Computed values

## Ag3P (space group Pmmn, No. 59)
MACE-MPA-0 (machine-learned potential) results
energy of formation: 0.2 eV per atom

## ordered In0.6Al0.4P (space group I-4m2, No. 119)
PBEsol+D3 results
remark: doubtful: it includes the strain energy of another functional's geometry
energy of formation: -0.3 eV per atom

## PdSnIn2 (space group Cmmm, No. 65)
DFT-HSE06 results
energy of formation: -0.2 eV per atom

## PtPd (space group P-6m2, No. 187)
DFT-PBEsol results
energy of formation: 0.0 eV per atom

## Hf2MoRu (space group P4/mmm, No. 123)
DFT (LDA) results
energy of formation: -0.4 eV per atom

## Sb2CrO2Se3 (space group I4/mmm, No. 139)
DFT-PBEsol results
energy of formation: -0.6 eV per atom

## Zr2CSn MAX phase (space group P63/mmc)
MS1 results
remark: doubtful: it includes the strain energy of another functional's geometry
energy of formation: -0.9 eV per atom

## RhCu2In (space group P4/mmm, No. 123)
DFT-HSE06 results
remark: doubtful: it includes the strain energy of another functional's geometry
energy of formation: -0.3 eV per atom

## Cu2HgSnS2Te2 (space group C2, No. 5)
mBEEF results
remark: doubtful: it includes the strain energy of another functional's geometry
energy of formation: -0.2 eV per atom

## CaCoCu2 (space group R3m, No. 160)
DFT-HSE06 results
energy of formation: 0.0 eV per atom

## Sc2S (space group P-3m1, No. 164)
MS-PBEl results
energy of formation: -1.2 eV per atom

## ordered Ba0.5Ca0.5F2 (space group I41/amd, No. 141)
DFT-PBEsol results
energy of formation: -3.9 eV per atom